Calculated properties

monoclinic Cu₂ZnGeTe₂S₂ [C2, monoclinic] by DFT-HSE06 → least vertical distance from the electrons' band to the next, near its edge, in HSE06, up to 5 eV 1.21 eV